tetragonal niobium phosphide (I41md), uniaxial strain ∥ [001]: +2%; DFT-LDA; average volume per atom: 15.7 Å³ per atom
tetragonal As2In3P (I-4m2); GFN1-xTB (tight binding); average volume per atom: 27.5 Å³ per atom